Formula, Symmetry, Case, Functional, Result
Rb₃MnO₄, I-42m, pressurized to 0.5 GPa, HSE06, net magnetization 0.25 μ_B/atom
Hf₅ZrS₃, R3, -, r²SCAN, volume 19.5 A^3/atom
BaNa₂HfSe₄, I-42m, -, LDA, electron band mass 1.74 m0
SrZrPI, R3m, -, PBEsol, average Fermi velocity 1.967 10⁵ m/s